DFT results

Ba2Pd6ZnSn (C2/m) by r²SCAN => V/N 22.8 Å³/atom